DFT results

Q: What does r²SCAN give for Nb$_{3}$Bi (001) [P4/nmm]?
A: The surface energy is 0.11 J m⁻².

Task: estimate the r2SCAN+rVV10 result for BaTiN2 [Pbca, orthorhombic].
Answer: bulk modulus B$_{0}$ 80 GPa

Q: What does r2SCAN+U give for CuMg$_{4}$O$_{5}$ [P1]?
A: The average volume per atom is 9.3 A^3/atom.

Q: What does r²SCAN give for ScTi6N9 [R-3]?
A: The formation energy from the elements is -1.69 eV atom⁻¹.